DFT results

r2SCAN+rVV10 predicts that a substrate-free ZrO₂ film 6 cation layers thick, cut parallel to the (110) plane of the tetragonal P42/nmc crystal (indices for (a, b, c) = (3.6, 3.6, 5.2) Å, 2 NH₃(ads) per 26 Å² on each side) (remark: not checked against measurements; it may have no barrier to the lower form; only metastable) has a mean Bader charge of the cations in cation layer 1, counted inward from the surface and averaged over the two faces of 2.64 e, a mean Bader charge of the cations in cation layer 2, counted inward from the surface and averaged over the two faces of 2.68 e and a mean Bader charge of the cations in cation layer 3, counted inward from the surface and averaged over the two faces of 2.69 e.